We ran r2SCAN+D3(BJ)+SOC on Ti-site Zr (Zr$_{\mathrm{Ti}}$) (7-fold site) in Ti$_5$Se$_4$ (space group I4/m, no. 87) (1 in 15) (remark: doubtful: it includes the strain energy of another functional's geometry) and found that its ΔE$_{sub}$ is 0.01 eV.

We ran r²SCAN on Sn substituting for Al in Ga4AlAs5 (space group I-4) (1 in 4) (remark: doubtful) and found that its ΔE$_{sub}$ is 1.84 eV.

When Bi substituting for Sb in CuSbS (space group Pnma) (1 in 8) is calculated with AM05 (remark: doubtful: it includes the strain energy of another functional's geometry), the ΔE$_{sub}$ is 0.14 eV.

We ran PET-OMat-S (machine-learned potential) on Ga-site As (As$_{\mathrm{Ga}}$) in Ta$_2$GaC MAX phase (1 in 8) and found that its ΔE$_{sub}$ is 0.22 eV.

When Li substituting for Al in Co2AlSi2 (space group P-3m1) (1 in 6) is calculated with GGA-PBEsol, the ΔE$_{sub}$ is 1.04 eV.

We ran MACE-MPA-0 (machine-learned potential) on a substitutional Na dopant (Na$_{\mathrm{Ta}}$) in bcc Ta (1 in 32) and found that its ΔE$_{sub}$ is 2.99 eV.

We ran GGA-PBEsol on Ag substituting for Ga in Ga2S2Te (space group I41md) (1 in 12) and found that its ΔE$_{sub}$ is 2.44 eV.

We ran HSE on C-site Bi (Bi$_{\mathrm{C}}$) in CuBC$_4$N$_4$ (space group P$\bar{4}$3m, no. 215) (1 in 16) (remark: doubtful: it includes the strain energy of another functional's geometry) and found that its ΔE$_{sub}$ is 4.83 eV.

When Cl substituting for S (site 3 of 4) in PtSTe (space group Pm) (1 in 16) is calculated with PET-OMat-S (machine-learned potential) (remark: doubtful: it includes the strain energy of another functional's geometry), the ΔE$_{sub}$ is -0.26 eV.

We ran SevenNet-0 (machine-learned potential) on Ni-site Fe (Fe$_{\mathrm{Ni}}$) in LaNi$_2$Ga (space group R$\bar{3}$m, no. 166) (1 in 16) and found that its ΔE$_{sub}$ is 0.93 eV.

We ran GGA-PBEsol on Ba-site Pb (Pb$_{\mathrm{Ba}}$) in BaTeS$_3$ (space group Pnma, no. 62) (1 in 8) and found that its ΔE$_{sub}$ is 3.96 eV.

We ran PET-OMat-S (machine-learned potential) on Sn-site Sb (Sb$_{\mathrm{Sn}}$) in Ag$_6$InSn (space group P$\bar{6}$m2, no. 187) (1 in 6) and found that its ΔE$_{sub}$ is 0.16 eV.

We ran r2SCAN+SOC on Bi substituting for Sn in SnGeSi3 (space group R-3m) (1 in 6) (remark: doubtful: it includes the strain energy of another functional's geometry) and found that its ΔE$_{sub}$ is 1.35 eV.

We ran HSE on Ga-site Si (Si$_{\mathrm{Ga}}$) in Co$_2$Ga$_2$Ge (space group P$\bar{3}$m1, no. 164) (1 in 12) (remark: doubtful: it includes the strain energy of another functional's geometry) and found that its ΔE$_{sub}$ is -0.35 eV.

We ran r2SCAN+SOC on Rh-site Sb (Sb$_{\mathrm{Rh}}$) in Nb$_3$Rh (space group Pm$\bar{3}$n, no. 223) (1 in 8) and found that its ΔE$_{sub}$ is 0.43 eV.

We ran optB86b-vdW on Ti-site W (W$_{\mathrm{Ti}}$) in Mg$_2$TiPd$_9$ (space group P4/mmm, no. 123) (1 in 4) (remark: doubtful: it includes the strain energy of another functional's geometry) and found that its ΔE$_{sub}$ is 1.89 eV.

When Si-site Al (Al$_{\mathrm{Si}}$) (next to 5 Ni and 4 Pt) in PtNi$_3$Si$_2$ (space group P4mm, no. 99) (1 in 8) is calculated with DFT-LDA (remark: doubtful: it includes the strain energy of another functional's geometry), the ΔE$_{sub}$ is 0.02 eV.

We ran GGA-PBEsol on Ni-site Co (Co$_{\mathrm{Ni}}$) (next to 3 Ni, 6 Ru and 5 Si) in RuNiSi (space group P3m1, no. 156) (1 in 12) and found that its ΔE$_{sub}$ is 0.02 eV.

When Ge substituting for Al (next to 1 As and 3 Sb) in InAl3AsSb3 (space group Amm2) (1 in 12) is calculated with r²SCAN (remark: doubtful), the ΔE$_{sub}$ is 1.51 eV.

We ran SevenNet-0 (machine-learned potential) on N-site S (S$_{\mathrm{N}}$) (site 3 of 4) in Hf$_6$ZrN$_7$ (space group C2/m, no. 12) (1 in 21) and found that its ΔE$_{sub}$ is 1.91 eV.

When Ge-site In (In$_{\mathrm{Ge}}$) (next to 1 Ga and 2 Ge) in Ca$_3$Ga$_2$Ge$_4$ (space group C2/m, no. 12) (1 in 12) is calculated with GGA-PBEsol, the ΔE$_{sub}$ is 0.40 eV.

When Bi substituting for Si in high-pressure clinoenstatite (MgSiO3) (space group C2/c) (1 in 8) is calculated with LAK (remark: doubtful: it includes the strain energy of another functional's geometry), the ΔE$_{sub}$ is 7.99 eV.

We ran r2SCAN+rVV10 on Zn substituting for Cu in Rh2CuSi (space group Fm-3m) (1 in 8) and found that its ΔE$_{sub}$ is -0.75 eV.

We ran HSE on Cl substituting for Se (next to 1 Cd, 2 Pb and 3 Sn) in PbCdSn2Se4 (space group P2/m) (1 in 16) (remark: doubtful: it includes the strain energy of another functional's geometry) and found that its ΔE$_{sub}$ is -0.16 eV.